DFT (r2SCAN) predicts that La2FeGe4 (Amm2) (remark: doubtful) has a volume of 22.4 Å³/atom.